With HSE06, we obtain for Hg2Al3GaSe4 (Cm) (remark: doubtful: it includes the strain energy of another functional's geometry) a mixing energy relative to HgGa2Se2 and HgAl2Se2 in the C2/m structure of -4.185 meV atom⁻¹.